First-principles data

We ran r²SCAN on Sr2NiIr3Ge4 (P-4m2) (remark: metallic, and in good metals electrons carry most of the heat) and found that its bulk-to-shear modulus ratio is 3.77, its P-wave velocity VP is 4.14 km s⁻¹, its S-wave velocity VS is 1.83 km s⁻¹, its average sound velocity is 2.07 km s⁻¹, its Debye temperature is 232 K and its κL,min is 0.62 W/(m K).